Compound; Symmetry; Theory; Remark; Formation enthalpy [eV/atom]; lab value
Be2ZnCdSe4; Pc; SCAN; doubtful: it includes the strain energy of another functional's geometry; -0.81; -
CsNa₂RhCl₆; R-3; LDA; doubtful: it includes the strain energy of another functional's geometry; -1.55; -
HgPb₂Sn₂Te₅; Imm2; PBEsol; -; -0.26; -
RbKAuAs; P2₁/m; PBEsol; -; -0.47; -
SnSbAsO₆; P312; HSE06; -; -1.25; -
ordered Zr₀.₅Ti₀.₅Si; Pmn2₁; SevenNet-l3i5 (machine-learned potential); -; -0.84; -
BaCu2SiS4; I-42m; PBEsol; -; -0.93; -
HfVW; P3m1; MACE-MPA-0 (machine-learned potential); -; 0.12; -
ordered Si₀.₇₅Ge₀.₂₅SSe; P1; r²SCAN+D3(BJ)-ATM; doubtful: it includes the strain energy of another functional's geometry; -0.58; -
Ta₃Sn₂PbSe₆; P-62m; PET-MAD-S 1.6 (machine-learned potential); -; -0.71; -
TiV₂CN₂; P3m1; r²SCAN+rVV10; -; -1.05; -
Co₆N; P-31m; LDA; -; -0.05; -
ordered Ta₀.₇₅Nb₀.₂₅Rh; I4/mmm; r²SCAN+rVV10; doubtful: it includes the strain energy of another functional's geometry; -0.49; -
ordered CdSnAs₁.₅Sb₀.₅; C2; r2SCAN; -; -0.16; -
γ-KNO₃; -; HSE06; -; -1.00; KNO3 (rhomb): formation enthalpy = -494.5 kJ/mol, or -1.025 eV/atom (298 K)
MgCd3S4; P-43m; HSE06; doubtful: it includes the strain energy of another functional's geometry; -0.94; -